HSE06 run on monoclinic HfO₂ in P2₁/c, Mo substituting for Hf, charge 0, spin 1, about C1 symmetry, nucleus: Mo with 7 O at 2.01 to 2.19 Å, part of the defect and with the most spin (remark: transition-metal guests' couplings missed their lab check; the orbital term is left out, and may be large) finished: isotropic ⁹⁵Mo hyperfine coupling a = 91.9 MHz, axial ⁹⁵Mo hyperfine coupling b (A∥ = a + 2b) = -9.50 MHz
PBEsol on HSE06 geometries run on c-Si, substitutional Mo atom, charge -1, spin 1/2, about D2d symmetry, nucleus: Mo with 4 Si at 2.41 Å, part of the defect and with the most spin (remark: transition-metal guests' couplings missed their lab check; the orbital term is left out, and may be large) finished: isotropic ⁹⁵Mo hyperfine coupling a = 17.6 MHz, axial ⁹⁵Mo hyperfine coupling b (A∥ = a + 2b) = -15.1 MHz